First-principles data

cubic diamond (C), sodium interstitial; DD-RSH-CAM; r$_{min}$(Na–C), charge state q = +1 1.72 Å; r$_{min}$(Na–C), charge state q = 0 1.72 Å